Calculated properties

a-In-Ga-O (cation ratio In:Ga = 3:1), O atom (neighbours Ga at 1.96 Å (which has 4 O), Ga at 1.97 Å (4 O), In at 2.17 Å (4 O); 2.24 Å from the defect) at an O vacancy (charge +2; the missing O was bonded to 3 In and 1 Ga; nearest metals Ga at 2.0 Å, In at 2.3 Å, In at 2.7 Å, In at 2.8 Å and In at 3.1 Å), 1 eV smearing, energy calibration from the experimental ZnO peak position by r²SCAN with half a core hole (remark: not checked against measurements; a learned potential made the glass) → peak cross-section of the O K-edge absorption (1st of 2 peaks) 1.27 Mb, peak cross-section of the O K-edge absorption (2nd of 2 peaks) 0.57 Mb
amorphous Ga-Zn oxide (Ga:Zn = 2:1), O atom (neighbours Ga at 1.87 Å (which has 4 O), Ga at 1.89 Å (4 O), Zn at 1.99 Å (4 O)), defect-free, quenched sample 8, 1 eV broadening, energy scale calibrated to ZnO's measured peak by r²SCAN with a full core hole (remark: not checked against measurements; a learned potential made the glass) → peak cross-section of the O K-edge absorption (1st of 2 peaks) 1.37 Mb, peak cross-section of the O K-edge absorption (2nd of 2 peaks) 0.57 Mb
a-Ga-Zn-O (cation ratio Ga:Zn = 5:1), O atom (neighbours Ga at 1.88 Å (which has 5 O), Ga at 2.01 Å (5 O), Zn at 2.02 Å (4 O), Zn at 2.30 Å (4 O)), undefected host, quenched structure no. 5, broadening width 1 eV, energies corrected to reproduce the experimental peak in ZnO by r²SCAN with half a core hole (remark: not checked against measurements; a learned potential made the glass) → peak cross-section of the O K-edge absorption (1st of 3 peaks) 0.91 Mb, peak cross-section of the O K-edge absorption (2nd of 3 peaks) 1.20 Mb, peak cross-section of the O K-edge absorption (3rd of 3 peaks) 0.92 Mb
amorphous InGaZnO₄ generated with a cooling rate of 3 K/ps, O atom (of a hydroxyl; neighbours Ga at 2.03 Å (which has 5 O), In at 2.26 Å (6 O), Zn at 2.38 Å (5 O); H at 0.968 Å; 0.97 Å from the defect) at interstitial H (charge +1; as a hydroxyl; nearest metals Ga at 2.5 Å, Zn at 2.7 Å, Zn at 2.7 Å, In at 2.8 Å and Zn at 2.8 Å), 1 eV smearing, energy calibration from the experimental ZnO peak position by r²SCAN with half a core hole (remark: not checked against measurements; a learned potential made the glass) → peak cross-section of the O K-edge absorption (1st of 4 peaks) 1.10 Mb, peak cross-section of the O K-edge absorption (2nd of 4 peaks) 1.10 Mb, peak cross-section of the O K-edge absorption (3rd of 4 peaks) 1.07 Mb, peak cross-section of the O K-edge absorption (4th of 4 peaks) 0.76 Mb
a-In-Zn-O (cation ratio In:Zn = 1:2), O atom (neighbours Zn at 1.96 Å (which has 4 O), Zn at 1.97 Å (4 O), Zn at 1.99 Å (4 O), Zn at 2.04 Å (4 O)), defect-free, quenched sample 2, rearranged to a lower-energy structure, broadened by 1 eV, energy axis aligned to the experimental ZnO peak by r²SCAN with a full core hole (remark: not checked against measurements; a learned potential made the glass) → peak cross-section of the O K-edge absorption (1st of 2 peaks) 1.13 Mb, peak cross-section of the O K-edge absorption (2nd of 2 peaks) 0.59 Mb
a-In-Zn-O (cation ratio In:Zn = 2:1), O atom (neighbours Zn at 1.91 Å (which has 5 O), Zn at 1.92 Å (4 O), In at 2.24 Å (4 O); 3.1 Å from the defect) at an O vacancy (charge 0; the missing O was bonded to 3 In; nearest metals In at 1.3 Å, In at 1.7 Å, In at 3.4 Å, Zn at 3.5 Å and In at 3.5 Å), 1 eV smearing, energy calibration from the experimental ZnO peak position by r²SCAN with a full core hole (remark: not checked against measurements; a learned potential made the glass; the structure isn't a minimum in HSE06; it may ionize in a larger cell; includes a lasting rearrangement of the glass) → peak cross-section of the O K-edge absorption (1st of 2 peaks) 0.93 Mb, peak cross-section of the O K-edge absorption (2nd of 2 peaks) 0.63 Mb